First-principles data

* BaCuSn (No. 194): HSE calculated bandgap energy 0.00 eV
* HfZrO4 (Pmmn), +0.75% shear strain between [010] and [100]: HSEsol calculated bandgap energy 5.81 eV
* LaAu2B2C (I4/mmm): vdW-DF calculated bandgap energy 0.00 eV
* BaIrPdO6 (No. 149): r²SCAN calculated bandgap energy 0.35 eV
* zinc-blende SiGe: HSE calculated bandgap energy 1.19 eV; vs measured: Si0.5Ge0.5 (alloy, amorphous): optical gap = 1.45 eV (film, hydrogenated a-Si,Ge:H, about 50 at.% Ge, glow discharge, Tauc plot)
* ScInS3 (No. 36): HSE06+D3(BJ) calculated bandgap energy 2.60 eV
* GaGeSb2 (No. 166): HSE calculated bandgap energy 0.00 eV
* CsGeSbBr6 (P312), on the lattice of CsSnSbBr6: HSE calculated bandgap energy 3.24 eV
* Rb2CsKAg4S4 (C2/m), +2% biaxial strain in the (100) plane: GGA-PBEsol calculated bandgap energy 0.34 eV
* Cs4SSe (No. 123): GW (G0W0 from PBEsol) calculated bandgap energy 3.11 eV
* CsSnF2Br (No. 8), uniaxial strain ε = -0.75% along [010]: PBEsol+D3(BJ) calculated bandgap energy 3.08 eV
* CuC2N3 (Cmcm), +2% biaxial strain in the (010) plane: HISS calculated bandgap energy 4.37 eV
* Hg3ZnSe4 (R3m): CAM-B3LYP calculated bandgap energy 2.50 eV
* In3GaAl2N6 (No. 156), +2.4% equibiaxial strain in (0001), other strain components zero: HSE calculated bandgap energy 1.57 eV
* PbRhF6 (R-3): vdW-DF-cx calculated bandgap energy 0.00 eV
* TiPt2S2Se4 (P3m1): r²SCAN+D3(BJ) (remark: doubtful: the gap is so narrow that the bands may be crossed or inverted) calculated bandgap energy 0.11 eV